Calculated properties

PBE0-D3(BJ) run on gaseous NiHF finished: triplet → BS singlet spin-state energy ΔE = 56.8 kJ/mol
DLPNO-CCSD(T)/CBS//B3LYP-D4 plus ωB97M-V/SMD solvation with no outer waters run on displacement of 2 H₂O from aqueous [Ga(H₂O)₆]³⁺ by one C₆H₄O₂²⁻ ion to form [Ga(C₆H₄O₂)(H₂O)₄]⁺, ligand, in any protonation state: catecholate (remark: the same calculation in ωB97M-V/SMD missed its lab check; the method's mean absolute error on like measurements is 9.5 log units) finished: base-10 logarithm of the binding constant K at 25 °C = 45.7
DFT (r2SCAN) run on Ta₂V₃Si (P6₃/mmc) finished: lattice parameter along the a axis = 4.917 Å, lattice constant c = 8.346 Å
harmonic transition-state theory on r2SCAN+rVV10//rev-vdW-DF2 run on the reaction tmeda* → CH3N(CH2)CH2CH2N(CH3)CH3* + H* on Ni/Si-terminated NiSi(111), tmeda: tetramethylethylenediamine (remark: the same calculation in rev-vdW-DF2 missed its lab check on barriers) finished: log10(kf/s⁻¹) at 200 °C = -0.9, log10(kf/s⁻¹) at 300 °C = 1.7, log10(kf/s⁻¹) at 400 °C = 3.6, log10(k_rev/s⁻¹) at 300 °C, per site at unit coverages = -3.0, log₁₀ of the surface reaction probability per collision from the gas phase at 300 °C = -1.3
LC-ωPBE-D3(BJ)/SMD//B3LYP-D4 run on the aqueous cleavage of the Hf-N bond of Hf(OH)3-NHHf(OH)3 (a cluster model of the oxidised surface of a nitride of Hf) by H2O2 (keeping its O-O bond), 3 further explicit waters, etchant at 1 mol/L, a path on which the metal first binds the new group (remark: this method missed its lab check; in ωB97M-V/SMD it lies below a neighboring minimum, so is no barrier from that side; includes the metal's uptake of water; the metal may hold too few waters; forms with a further bridge, which can be much lower, were left out) finished: ΔG(TS2, Hf–O formation + H transfer) vs. separated reactants at 25 °C = -174.3 kJ/mol
transition-state theory on optB88-vdW//r2SCAN+rVV10 run on W native oxide, modeled as a-WO₃ with 4.1 OH/nm², reaction [C4H12NSi]H* + HfCl4 → [C4H12NSi]HfCl3* + HCl at a full inhibitor layer of bis(dimethylamino)dimethylsilane (bound by SiMe2(NMe2)2 + 2 H* → SiC4H13N* + C2H7N; 2.0 per nm²), at a gas pressure of 10 Pa, in a 1.46 nm² simulation cell (remark: not checked against measurements; a product has no bond to the surface, and might desorb; from a constrained structure, not a true saddle; one patch of a glass that a learned potential made; other bonds change too; the products lie above the transition state; the reference layer relaxed to a lower form; with estimated vibrations) finished: log10 of the net rate per site in s⁻¹ at 150 °C, ignoring competing reactions = -3.3, log10 of the net rate per site in s⁻¹ at 250 °C, ignoring competing reactions = -0.4, log10 of the net rate per site in s⁻¹ at 350 °C, ignoring competing reactions = 0.0
hybrid DFT (HSE06) run on quartz (SiO₂) (P3₂21), complex formed by a substitutional N impurity at the O site and a substitutional N impurity at the O site (NO–NO), charge -1, spin 1/2, about C1 symmetry, nucleus: Si with 3 O at 1.63 Å and 1 N at 1.67 Å, 1.67 Å from the atom with the most spin (remark: HSE06, which gave the structure, may spread the hole too far; the isotropic part lacks core polarization) finished: A_iso(²⁹Si) = 27.5 MHz, b(²⁹Si) (A∥ = a + 2b) = -1.63 MHz
DFT (r2SCAN) run on amorphous InGaZnO4 (cooled at 3 K/ps), In atom (bonded to 6 O at 2.10 to 2.52 Å), defect-free, quenched sample 4 (remark: such values missed their lab check, which had only other elements; a learned potential made the glass) finished: nuclear quadrupole interaction constant C_Q(¹¹⁵In) = 231 MHz, quadrupolar asymmetry parameter ηQ = 0.53